Calculated properties

| Formula | Symmetry | Theory | ΔEf [eV atom⁻¹] |
|---|---|---|---|
| Li₃PS₄ | I4̄2m | r2SCAN | -1.07 |
| MnInO₃ | R3 | r2SCAN+U | -1.93 |
| Na₂V₂As₂O | I4/mmm | r2SCAN | -1.15 |
| IrXeF₇ | P1 | r2SCAN+D4 | -1.30 |
| RhCu2 | P-3m1 | r2SCAN | 0.04 |
| TaNi₂Os | Pmmn | r2SCAN | -0.24 |
| NaAuO₂ | Pmmm | r2SCAN | -0.83 |
| AlSbO₄ | Pnc2 | r2SCAN | -2.28 |